formula & space group & system & method & result \\
\hline
YSc4InN6 & C2/m & +1.6% biaxial strain in the (001) plane & DFT (r2SCAN) & hole effective mass (harmonic mean over directions) 0.495 m₀; E$_{strained}$ − E$_{unstrained}$ 8.185 meV per atom; mean in-plane stress (negative in compression) 6.833 GPa \\
Nb2WMoSe8 & Pmm2 & -1% biaxial strain in the (010) plane & r2SCAN+D3(BJ) & V/N 20.8 Å³/atom \\
NiAs-type niobium monosulfide & - & +3% biaxial strain in the (0001) plane & CHGNet 0.3.0 (machine-learned potential) & minimum optical phonon frequency ω$_{min}$ at the Γ point (imaginary modes negative) -108.8 cm⁻¹ \\
TaSbSe$_{5}$ & I4mm & - & DFT-PBEsol & enthalpy of formation 0.09 eV per atom \\